Calculated properties

crystal	symmetry	theory	theoretical band-gap energy [eV]
tetragonal BeSrGe<sub>2</sub>S<sub>6</sub>	#140	hybrid DFT (HSE06)	1.83
EuRh3B2H2	Cmmm	DFT (r2SCAN)	0.00